DFT results

At the LAK with a full core hole on r²SCAN geometries level, an O atom (neighbours Ga at 1.95 Å (which has 3 O), In at 2.23 Å (6 O), In at 2.23 Å (6 O), In at 2.37 Å (6 O); 2.6 Å from the defect) at an O vacancy (charge 0; the missing O was bonded to 1 In and 2 Ga; nearest metals Ga at 1.7 Å, Ga at 1.7 Å, In at 2.5 Å, In at 2.9 Å and Ga at 3.2 Å) in amorphous In-Ga mixed oxide with a molar In-to-Ga ratio of 1:1 (remark: such values missed their lab check; a learned potential made the glass) shows an O K-edge onset energy relative to that of the same atom in the defect-free cell of 0.01 eV and an O K-edge XANES centroid shift (same atom, with defect minus without) of -0.37 eV.
According to r²SCAN+rVV10 on rescaled rev-vdW-DF2 geometries, F_Si in tetragonal MoSi<sub>2</sub>(110) (Mo/Si termination, site depth 4.5 Å) (remark: the same calculation in rev-vdW-DF2 missed its lab check on pure metals) has a F_Si defect formation energy with chemical potentials fixed by gas-phase HF minus ½ H<sub>2</sub> for F and the elemental solid for Si of 3.46 eV.
At the HSE06 level, Cr at the Hf position in baddeleyite-type HfO<sub>2</sub> (in its lowest form at each charge) (remark: not checked against measurements) shows a V<sub>rel</sub> (q = 0) of -4.3 Å3.
According to RPBE ΔSCF on r²SCAN+rVV10 geometries, a C atom (in CO; bonded to O, and to 4 W of the surface) of reacted tricarbonyl(1,3-cyclohexadiene)ruthenium (split into C8H8O2Ru (on W) and CO (on W)) on bare W(110) surface (coverage 0.88 per nm²) (remark: not checked against measurements; other products may be lower) has a core-level C 1s binding-energy shift (relative to C bonded to O and Ru in gaseous Ru(chd)(CO)3, after adding the adsorbate-free surface's work function) of -3.29 eV.
At the ωB97M-V//ωB97X-D3(BJ) level, the gas-phase ion-pair dissociation e⁻ + MnO(OH)<sub>2</sub> → Mn(OH)<sub>2</sub>⁺ + O⁻ + e⁻ (remark: not checked against measurements; unsure, as CCSD(T) disagrees) shows a thermochemical threshold E<sub>th</sub>(0 K) of 10.66 eV.
According to ωB97M-V//r²SCAN+rVV10, SiMe3Cl adsorbed on α-cristobalite SiO2(101) with 2.4 OSiMe3 and 2.4 OH per nm² (coverage 0.61 per nm², intact) (remark: not checked against measurements; one of several forms of this termination) has a binding energy to the surface (negative if bound) of -0.48 eV.
At the HSE06-D3//r²SCAN+rVV10 level, ClF<sub>3</sub> on the 2×1 reconstructed Ge(100) surface terminated by one H per dimer atom (coverage 0.78 per nm², intact) (remark: not checked against measurements; at best metastable, as a reacted form is lower in r2SCAN+rVV10) shows a binding energy to the surface (negative if bound) of -0.25 eV.
At the ωB97M-V//ωB97X-D3(BJ) level, the gas-phase dissociative electron attachment e⁻ + BH(NEtMe) → BH⁻ + NEtMe (remark: not checked against measurements) shows a thermochemical threshold E<sub>th</sub>(0 K) of 4.39 eV.
According to transition-state theory on r²SCAN+rVV10, dichlorobis(cyclopentadienyl)hafnium adsorbed on a full inhibitor layer of aniline (bound by aniline → C6H6N* + ½ H2; 1.9 per nm²), less one molecule per cell, on bare Ru(0001) (1.57 nm² cell) (remark: not checked against measurements; with estimated vibrations) has an E<sub>a</sub>(molecular desorption, 250 °C) in the Arrhenius rate law of 1.73 eV, a log10 of the desorption prefactor of the molecularly adsorbed species in s⁻¹ at 250 °C of 19.2, a log10 of the molecular desorption rate constant in s⁻¹ at 150 °C of -1.5, a log10 of the molecular desorption rate constant in s⁻¹ at 250 °C of 2.5 and a log10 of the molecular desorption rate constant in s⁻¹ at 350 °C of 5.2.
According to transition-state theory on r²SCAN+rVV10, the reaction HfCl4 → HfCl3* + Cl* on clean TiC(100) surface (1.21 nm² cell, gas at 10 Pa) (remark: this method missed its lab check on sticking probabilities) has an Arrhenius activation energy of the reaction from the adsorbed state at 250 °C of 1.74 eV, a log10 of the first-order pre-exponential factor for reaction of the adsorbed species in s⁻¹ at 250 °C of 13.7, a log10 of the rate constant from the adsorbed state in s⁻¹ at 250 °C of -3.1, a lg(k<sub>rev</sub>/s⁻¹), T = 250 °C of 11.0 and a log10 of the forward turnover frequency in s⁻¹ at 250 °C, neglecting the reverse reaction of -3.1.
According to r²SCAN+rVV10, the reaction Ru(tmm)(CO)3 → Ru(tmm)(CO)2* + CO (Ru(tmm)(CO)3 = tricarbonyl(trimethylenemethane)ruthenium) at a full inhibitor layer of bis(dimethylamino)dimethylsilane (bound by SiMe2(NMe2)2 + H* → SiC4H12N* + C2H7N; 1.4 per nm²) on Cu<sub>2</sub>O(100) with a bridging OH density of 5.6 nm⁻², as a model of the native oxide on Cu (1.43 nm² cell) has a Bader charge of the reacting O atom at the transition state of -1.19 e, a Bader charge of the reacting Ru atom at the transition state of 0.82 e and a Bader charge of the reacting C atom at the transition state of 1.01 e.
At the RPBE//rev-vdW-DF2 level, scission of surface-bound SiCl<sub>2</sub>SiCl<sub>3</sub> into surface-bound SiCl<sub>3</sub> and SiCl<sub>2</sub> on the Co/Si termination of CoSi(100) (remark: an adsorbate has partly split; the saddle has no imaginary mode on a rigid slab; the barrier may be far too high, as the path may not begin at the reactant's lowest pose) shows an activation barrier relative to the adsorbed reactant of 0.30 eV.
At the scalar-relativistic r²SCAN level, a single gas-phase pair of neutral Ca and Pb atoms (lowest electronic state found, the interaction energy over the bare nuclei's repulsion) (remark: not checked against measurements; lacks spin-orbit coupling, which matters here) shows a φ(r = 1 Å) of 0.00816, a φ(r = 1.1 Å) of 0.00607, a φ(r = 1.2 Å) of 0.00453, a φ(r = 1.3 Å) of 0.00338, a φ(r = 1.4 Å) of 0.00251 and a φ(r = 1.5 Å) of 0.00186.
According to RPBE on rescaled rev-vdW-DF2 geometries, P/CoAl(110) (Al–Co-terminated surface) (1.5 P atoms/nm², most stable site) (remark: the same calculation in rev-vdW-DF2 missed its lab check on pure metals) has an adsorption energy of P relative to gas-phase PH<sub>3</sub> − 3/2 H<sub>2</sub> (negative = exothermic) of -1.14 eV.
At the r²SCAN on r²SCAN+rVV10 geometries level, the reaction Si-O + NH3 → Si-NH2 + H-O of one molecule with one Si-O bond in MgSiO<sub>3</sub> glass (mean over 3 typical bonds) (remark: the same calculation in r2SCAN+rVV10 missed its lab check on reaction energies; a learned potential made the glass; the search is unsure in glasses with a metal; at some sites the attacked bond doesn't fully break; includes a settling of the glass itself; at some sites it includes a settling of the glass itself) shows a net reaction energy E<sub>rxn</sub> (reference: molecule in vacuum and empty glass matrix, negative values favorable) of 1.86 eV.
At the harmonic transition-state theory on rev-vdW-DF2 level, the dissociation of adsorbed HCO into adsorbed CO and H on the Al/Rh-terminated RhAl(110) surface (remark: this method missed its lab check on barriers) shows a base-10 logarithm of the forward reaction rate constant in s⁻¹ at 200 °C of 7.3, a base-10 logarithm of the forward reaction rate constant in s⁻¹ at 300 °C of 8.3, a base-10 logarithm of the forward reaction rate constant in s⁻¹ at 400 °C of 9.0 and a log10 of the reverse rate constant in s⁻¹ at 300 °C, per site at unit coverages of -2.4.
At the RPBE//r²SCAN+rVV10 level, initially bare β-Si3N4(10-10), after adsorbing 1.5 HF per nm² (1.32 nm² cell) (remark: a rebuilt layer, which a real surface needn't reach) shows a vacuum potential energy step change from the unmodified surface, relative to the deep-slab potential of -0.30 eV.
At the TASK level, a regular Si-Si bond near the interface of SiO2 on Si0.5Ge0.5(001) strained to Si (1.4 Å into the Si0.5Ge0.5 from interface 1, at a site bonded to 1 Ge + 1 O + 2 Si) (remark: one site in one model; one charge is only metastable; the same calculation in HSE06 missed its lab check) shows an energy of the +2/0 transition level relative to the valence-band edge of Si<sub>0.5</sub>Ge<sub>0.5</sub> of -1.56 eV and an energy of the 0/-1 transition level relative to the valence-band edge of Si<sub>0.5</sub>Ge<sub>0.5</sub> of 0.77 eV.
At the r²SCAN+rVV10 level, polar orthorhombic ZrO<sub>2</sub> (space group 29) with cation-site Mg at 3.12% and compensating O vacancies on 1.56% of the O sublattice ((111) film at -3% biaxial strain, one quasi-random Zr31MgO63 cell) shows an average volume per cation of 32.80 Å3, an average polar distortion amplitude per anion, measured from the fluorite positions of 0.290 angstrom and a mean in-plane stress (tensile positive) of -12.0 GPa.
According to LAK on r²SCAN geometries, an O atom (bonded to 2 Ga and 1 Zn; 2.31 Å from the defect) at interstitial H (charge +1; as a hydroxyl; nearest metals In at 2.5 Å, Zn at 2.5 Å, Zn at 2.7 Å, Zn at 2.7 Å and In at 2.7 Å) in amorphous InGaZnO4 (cooled at 270 K/ps) (remark: such values missed their lab check; a learned potential made the glass) has a ¹⁷O quadrupole coupling C_Q (eQV_zz/h) of 4.81 MHz.
At the ωB97M-V//r²SCAN+rVV10 level, the ligand transfer F* + TiCl4 → Cl* + TiFCl3, which hands Cl to a top Ga atom (originally bonded to 3 F and 2 O; already with 1 Cl in place of as many F) on fluorinated β-Ga2O3(010), with 11.6 F per nm² (1.37 nm² cell) (remark: not checked against measurements; the ligand ends on another atom; the surface is metastable, as it has a lower form) shows a reaction energy ΔE = E(separated products) − E(separated reactants) of -0.61 eV and an energy of the desorbed gaseous product relative to its adsorbed state of 0.84 eV.
At the r²SCAN ΔSCF on HSE06 geometries level, a Hf atom (bonded to 6 O at 1.92 to 2.39 Å; 0.7 Å into the amorphous HfO2 from the interface) in a stack of a-HfO<sub>2</sub> on a-SiO<sub>2</sub> (model 2) (remark: atoms' shifts narrowly missed their lab check; one small model of the interface; the frozen core made Hf's shifts 21% too large in test molecules) shows a ΔBE(Hf 4f) vs. the amorphous HfO<sub>2</sub> interior mean of 0.06 eV.
At the ωB97M-V//ωB97X-D3(BJ) level, the gas-phase dissociative ionization e⁻ + SiMe3(OiPr) → SiMe2(OiPr)⁺ + CH3 + 2 e⁻ (remark: not checked against measurements) shows a thermochemical threshold E<sub>th</sub>(0 K) of 9.74 eV.
According to r²SCAN, Ag at the Σ19 (331)[1-10] symmetric tilt grain boundary in fcc Cu (one solute atom per 1.11 nm²) (remark: only its sign was checked against measurements) has a Rice-Wang strengthening energy per solute atom (positive = strengthening, negative = embrittling), solute in its most stable site on either fracture surface of -0.42 eV and a Δ(2γ_int), solute at its most stable site on either fracture surface of -0.06 J m⁻².
At the r²SCAN + harmonic transition-state theory level, O migration by the interstitial mechanism in Ta (space group Im-3m) (remark: this method missed its lab check on diffusivities) shows a common logarithm of the diffusion constant in m² s⁻¹ at 100 °C of -21.0, a common logarithm of the diffusion constant in m² s⁻¹ at 400 °C of -14.7, a common logarithm of the diffusion constant in m² s⁻¹ at 800 °C of -11.7, an Arrhenius activation energy E<sub>a</sub> of diffusion at 400 °C of 1.05 eV and a log₁₀ of the diffusivity prefactor in m²/s at 400 °C of -6.8.
At the optB88-vdW//rev-vdW-DF2 level, NH* on Si-terminated Mo<sub>5</sub>Si<sub>3</sub>(110) (remark: the same calculation in rev-vdW-DF2 missed its lab check) shows a formation energy relative to NH<sub>3</sub>(g) and H<sub>2</sub>(g) of -0.94 eV.
According to r²SCAN, a Ga atom (bonded to 5 O; to 4 O without the defect; 2.47 Å from the defect) at interstitial H (charge +1; as a hydroxyl; nearest metals Ga at 2.3 Å, Ga at 2.4 Å, Ga at 2.5 Å, Ga at 2.5 Å and Ga at 3.1 Å) in amorphous Ga-Zn mixed oxide with a molar Ga-to-Zn ratio of 5:1 (remark: not checked against measurements; a learned potential made the glass; without the cell's charged background, about 0.2 eV higher per unit of positive charge; with the core hole its sign may differ) has a Ga 1s XPS binding energy shift (initial-state approximation) referenced to the mean of all Ga sites in the defect-free film of 0.19 eV and a Ga 1s binding energy shift without final-state effects, relative to the same atom in the absence of the defect of 0.22 eV.
According to r²SCAN ΔSCF on r²SCAN+rVV10 geometries, a surface N atom (bonded to 3 H and Si; donating an H bond to Cl, donating an H bond to N; level with the adsorbate-free surface's top heavy atom) beside reacted HCl (split into Cl (with no bond to the surface) and H (on N)) on NH<sub>2</sub>- and H-passivated Si(100)-2×1 (one of each per dimer, NH<sub>2</sub> lining one side of the row and H the other) (coverage 0.85 per nm²) (remark: other products may be lower) has a N 1s core ionization energy (relative to the vacuum level of the surface with no adsorbate, calibrated using one experimental peak) of 404.77 eV.
At the r²SCAN level, an O atom (bonded to 2 In and 1 Ga; 3.28 Å from the defect) at interstitial H (charge +1; as a hydroxyl; nearest metals In at 2.6 Å, In at 2.7 Å, In at 2.8 Å, Ga at 2.9 Å and In at 3.5 Å) in amorphous In-Ga oxide (In:Ga = 3:1) (remark: not checked against measurements; a learned potential made the glass; without the cell's charged background, about 0.2 eV higher per unit of positive charge; with the core hole its sign may differ) shows an O 1s XPS binding energy shift (initial-state approximation) referenced to the mean of all O sites in the defect-free film of -0.11 eV and an O 1s binding energy shift without final-state effects, relative to the same atom in the absence of the defect of 0.06 eV.
At the ωB97M-V/SMD//B3LYP-D4 with 12 explicit outer waters level, the aqueous-phase ligand substitution step [Mn(NH<sub>3</sub>)<sub>2</sub>(H<sub>2</sub>O)<sub>4</sub>]²⁺ + NH<sub>3</sub> ⇄ [Mn(NH<sub>3</sub>)<sub>3</sub>(H<sub>2</sub>O)<sub>3</sub>]²⁺ + H<sub>2</sub>O (remark: this method missed its lab check; the method's mean absolute error on like measurements is 1.8 log units) shows a log10 of the association constant at 25 °C of 2.7 and a Δ<sub>r</sub>G° at 25 °C of -15.6 kJ mol⁻¹.
According to rev-vdW-DF2, a bilayer of MoSSe (S-Mo-Se from the bottom) on WSe2 in AbA BcB stacking (sites lettered from the bottom, anions in capitals, strained to a common lattice) (remark: not checked against measurements) has a change in electrostatic potential from the bottom vacuum to the top vacuum of 523.0 mV, a frequency of the shearing vibration between rigid layers of 19.2 cm^-1 and a LB mode frequency (rigid-layer approximation) of 30.3 cm^-1.
At the r²SCAN level, Fe at the Al position in tetragonal Al<sub>3</sub>Ti (space group I4/mmm) (the lowest of the inequivalent sites) shows a Bader charge on Fe of -0.55 e, a Fe magnetic moment of 2.95 μ_B, a relaxation volume of -1.8 Å3, a d<sub>min</sub>(Fe-Ti) of 2.73 angstrom and a d<sub>min</sub>(Fe-Al) of 2.83 angstrom.